DFT results

formula; space group; case; method; remark; substitution energy [eV]
C2HfSi; P-4m2, No. 115; P dopant on a Si site (PSi), 1 in 8; vdW-DF3-opt1; -; 1.03
InIr8; I4/mmm, No. 139; Ni dopant on an Ir site (NiIr) (next to 2 In and 10 Ir), 1 in 24; r2SCAN+rVV10; doubtful: it includes the strain energy of another functional's geometry; -0.12